{"compound": "self-supporting (101)-cut sheet of tetragonal anatase (I41/amd) TiO2 made up of 4 layers of cations", "system": "(2×1) cell, 1 NH3(ads)/39 Å² on each side", "method": "r2SCAN+rVV10", "remark": "not checked against measurements", "tensile (+) or compressive (−) surface stress along the cell's 7.55 Å axis [N/m]": 2.07, "transverse surface stress (90° to the 7.55 Å cell axis, tensile > 0) [N/m]": 1.27, "absolute shear surface stress along the 7.55 Å lattice vector [N/m]": 0.00}